{"compound": "ZrLi2Na2O4", "space_group": "No. 12", "method": "SG4", "conduction-band effective mass [m₀]": 0.59}
{"compound": "CdZnMg2S4", "space_group": "No. 82", "method": "PBEsol", "conduction-band effective mass [m₀]": 0.21}
{"compound": "HfTeCl2", "space_group": "No. 160", "method": "rev-vdW-DF2", "conduction-band effective mass [m₀]": 0.81}
{"compound": "NbBiBa2O6", "space_group": "No. 12", "method": "TASK", "remark": "doubtful", "conduction-band effective mass [m₀]": 0.57}
{"compound": "HfRb2Br4I2", "space_group": "No. 12", "method": "PBEsol", "remark": "doubtful", "conduction-band effective mass [m₀]": 1.30}
{"compound": "Hg4BeSSe4", "space_group": "No. 160", "method": "HSE06", "conduction-band effective mass [m₀]": 0.04}
{"compound": "Li2YSbTe4", "space_group": "P2/m", "method": "LDA", "remark": "doubtful", "conduction-band effective mass [m₀]": 0.26}
{"compound": "Ga2ZnSe3S", "space_group": "No. 8", "method": "PBEsol", "conduction-band effective mass [m₀]": 0.14}